Simulation summary

| Formula | System | Functional | Remark | IR band intensity per simulation cell (electric field along the surface normal) [km/mol] |
|---|---|---|---|---|
| low-cristobalite SiO2(101) (single-silanol coverage: 4.9 nm⁻²) | band of the rock of CH3 bonded to C (mixed with the antisymmetric Hf-O stretch of O bonded to C and Hf; the 4th highest in wavenumber of 5 such; one mode per cell) at the reacting site after the step O-H* + Hf(OiPr)4 → O-Hf(OiPr)3* + iPrOH, slab model with a cell area of 1.6 nm² | rev-vdW-DF2 | not checked against measurements; the product may have lower forms | 5.0 |